- Zn3GaRhO6 (R3m, no. 160): r2SCAN meta-GGA energy separation ΔE to the next valence band 0.88 eV
- Ba7Fe6S14 (C2/c, no. 15): r2SCAN+rVV10 elastic shear modulus 17.8 GPa, Young's modulus E 47.1 GPa, Poisson coefficient 0.32, crystallographic density Dx 4.25 g/cm3, hydrostatic bulk modulus 43.9 GPa, universal anisotropy factor AU 0.40
- Sr2PdCu4Ge3 (P-4m2, no. 115): r2SCAN meta-GGA bulk elastic modulus 85 GPa
- Ba3Pt2Ag2Zn4 (P-3m1): r2SCAN meta-GGA ⟨V_Bader⟩(Ba) 27.7 Å^3, ⟨V_Bader⟩(Pt) 32.6 Å^3, ⟨V_Bader⟩(Ag) 28.7 Å^3, ⟨V_Bader⟩(Zn) 20.4 Å^3
- Sr2ZnGa3 (Fmmm, no. 69): r2SCAN meta-GGA V/N 25.6 Å3/atom
- Lu2HgS4 (Fd-3m, no. 227): r2SCAN meta-GGA average QTAIM charge of Lu 2.00 e, average QTAIM charge of Hg 0.69 e, average QTAIM charge of S -1.17 e
- Co7Al (Fm-3m): r2SCAN meta-GGA minimum cobalt–aluminum bond distance d_min 2.51 Å, first-neighbor distance r(Co–Co) 2.51 Å
- Sc3Pd4Al4 (Immm, no. 71): r2SCAN meta-GGA minimum palladium–aluminum bond distance d_min 2.51 Å, minimum scandium–palladium bond distance d_min 2.89 Å
- BaAg2SnS4 (I222, no. 23): r2SCAN meta-GGA average QTAIM charge of Ag 0.37 e, average QTAIM charge of Ba 1.55 e, average QTAIM charge of Sn 1.59 e, average QTAIM charge of S -0.97 e
- SrMg3Pt2 (C2/m, no. 12): r2SCAN meta-GGA free-carrier plasma frequency 3.27 eV, r.m.s. Fermi speed 4.75 ×10⁵ m/s, resistivity–mean free path product (ρλ) 24.0 ×10⁻¹⁶ Ω m², lowest free-carrier plasma energy 2.94 eV, ħω_p (max) 3.67 eV, ρλ product along the best axis 19.7 ×10⁻¹⁶ Ω m²
- C22H28I4N4O2PtS2 (P-1): r2SCAN+rVV10 EFG tensor eigenvalue Vzz for O -15.4 ×10²¹ V/m², O quadrupolar asymmetry parameter ηQ 0.14, magnitude of the O quadrupole coupling constant 9.51 MHz, highest NQR transition frequency for O 2.84 MHz, EFG tensor eigenvalue Vzz for S 18.6 ×10²¹ V/m², S quadrupolar asymmetry parameter ηQ 0.35
- CaMgCu2 (R-3m): r2SCAN meta-GGA V/N 20.7 Å3/atom
- La(NO3)3 (P2_1/c, no. 14): r2SCAN+rVV10 in-plane electron effective mass 3.8 m0, electron DOS effective mass 3.6 m0, conduction-band effective DOS at 300 K 1.7e+20 cm^-3, gap to the next-higher conduction band 0.03 eV, effective hole mass 14 m0, hole effective mass parallel to the layers 12 m0
- Bi(HSO4)3 (P6_3, no. 173): r2SCAN meta-GGA energy above the convex hull 0.0 meV atom⁻¹, cohesive energy 4.07 eV per atom, crystallographic density Dx 3.73 g/cm3, formation energy with SOC -1.285 eV per atom
- Ba4Zn3 (R-3m, no. 166): r2SCAN meta-GGA magnetization 0.007 T, P(EF) 1 %
- C15H12Cl2N2O2 (P-1): r2SCAN+rVV10 energy above the convex hull 336 meV atom⁻¹, cohesive energy 5.01 eV per atom, crystallographic density Dx 1.58 g/cm3